First-principles data

F-terminated α-Al₂O₃(0001) (15.3 F/nm²), reaction Al(acnac)* + 2 F* → Al vacancy + AlF2(acnac)(g) (acnac = 4-iminopent-2-en-2-olate) at a top Al atom (originally bonded to 3 O and 3 F), periodic surface cell, 1.37 nm² in area; RPBE//r2SCAN+rVV10 (remark: not checked against measurements); desorption energy (E_des) of the etch product 0.19 eV
β-ZrF₄(100) surface, reaction ZrI4* → Zr vacancy + ZrI4(g) at a top Zr atom (originally bonded to 6 F), periodic surface cell, 1.54 nm² in area; r2SCAN+rVV10 (remark: not checked against measurements); desorption energy (E_des) of the etch product 1.38 eV
F-covered monoclinic HfO₂(1̄11), 18.3 F atoms/nm², reaction HfBr3* + F* → Hf vacancy + HfFBr3(g) at a top Hf atom (originally bonded to already come out onto the surface, 6.3 Å from its site, and has 6 F), 1.31 nm² supercell with the surface rebuilt; RPBE//r2SCAN+rVV10 (remark: not checked against measurements; the surface has many rebuilt forms, and lower ones may exist; the surface is metastable, as it has a lower form); desorption energy (E_des) of the etch product 0.99 eV
surface-chlorinated monoclinic HfO₂(1̄11) (Cl coverage: 9.2 atoms/nm²), reaction Hf(TMEDA)* + 4 Cl* → Hf vacancy + HfCl4(TMEDA)(g) (TMEDA = tetramethylethylenediamine) at a top Hf atom (originally bonded to 4 O and 3 Cl), periodic surface cell, 1.31 nm² in area; rev-vdW-DF2//r2SCAN+rVV10 (remark: not checked against measurements; includes the strain of a crowded layer; may include a rearrangement of the surface); desorption energy (E_des) of the etch product 1.30 eV